Within HSE, CoZnK$_{2}$H$_{6}$ (P$\bar{3}$m1) is found to have an electronic DOS in a window of about ±0.2 eV centered on the Fermi energy of 0.106 states/eV per atom, a spin polarisation in the vicinity of the Fermi level of 100 % and a max. atomic spin moment m$_{s}$ of 0.898 Bohr magnetons.
Within r²SCAN, Sn$_{2}$Te$_{3}$ (R$\bar{3}$m) is found to have an electronic DOS in a window of about ±0.2 eV centered on the Fermi energy of 0.341 states/eV per atom.